Crystal	Case	Theory	Ca–O (ligand sulfuryl) Wiberg bond order	Lowest Ca–O(H2O) WBI	Largest Wiberg index between calcium and any aqua ligand
aqueous-phase [Ca(SO₄)(H₂O)₇]	square antiprismatic, singlet, ligand bound by 1 sulfuryl O; ligand, in any protonation state: sulfate	ωB97M-V/SMD//B3LYP-D4 with no outer waters	0.07	0.05	0.06